optB88-vdW run on NbWSe4 (P-6m2) finished: density of states within about 0.2 eV of the Fermi energy = 0.479 states/eV per atom
MS2 run on L12 Pt3Sn, P = 7.5 GPa finished: density of states within about 0.2 eV of the Fermi energy = 0.299 states/eV per atom, Fermi velocity averaged over the Fermi surface = 3.292 10⁵ m/s
DFT (PBEsol) run on bismuth monoselenide (Fm-3m), P = 1 GPa finished: density of states within about 0.2 eV of the Fermi energy = 0.696 states/eV per atom, Fermi velocity averaged over the Fermi surface = 10.11 10⁵ m/s
DFT (r2SCAN) run on TiTaC2 (Pmmn), +2.4% uniaxial strain along [100], other dimensions held finished: density of states within about 0.2 eV of the Fermi energy = 0.289 states/eV per atom, strain-induced change in total energy = 11.04 meV/atom, applied uniaxial stress (σ > 0 for tension) = 13.34 GPa
DFT (PBE) run on Ag2InSn (Cmmm), under biaxial strain of +1% in the (010) plane (remark: doubtful) finished: density of states within about 0.2 eV of the Fermi energy = 0.333 states/eV per atom
PW91 run on Nb2Se3Te, two-dimensional structure, in-plane ε_xx = ε_yy = +2% finished: density of states within about 0.2 eV of the Fermi energy = 0.858 states/eV per atom
PBE+D3(BJ) run on WTiS3Se (P3m1) (remark: doubtful) finished: density of states within about 0.2 eV of the Fermi energy = 0.189 states/eV per atom
DFT (PBEsol) run on Co4HfZrSi4 (C2/m), under biaxial strain of -1% in the (010) plane finished: density of states within about 0.2 eV of the Fermi energy = 0.521 states/eV per atom, strain-induced change in total energy = 3.117 meV/atom, half-trace of the in-plane stress tensor (compression negative) = -3.827 GPa